Simulation summary

| Compound | Symmetry | System | Method | Remark | Result |
|---|---|---|---|---|---|
| FeNb2S6 | - | neutral S vacancy (site 2 of 3) in a sheet, 27-atom cell | HSE06 | - | DOS within ~0.4 eV of EF 0.128 states/eV per atom; spin polarisation in the vicinity of the Fermi level -19.15 %; net spin magnetization integrated over the cell 6.931 Bohr magnetons; largest local magnetic moment (spin contribution) 3.184 Bohr magnetons |
| Sc2Rh5ZnB2 | P4/mbm | Ga substituting for B, 1 in 8 | r2SCAN+SOC | doubtful: it includes the strain energy of another functional's geometry | ΔE_sub 1.16 eV |
| ZrSn2SSe5 | Cm | two-dimensional crystal, 2 layers | r2SCAN+D3(BJ) | - | E_vac − E_CBM 5.61 eV |
| TiW6 | R-3m | Sc substituting for Ti, 1 in 4 | r2SCAN | - | DOS within ~0.4 eV of EF 0.489 states/eV per atom |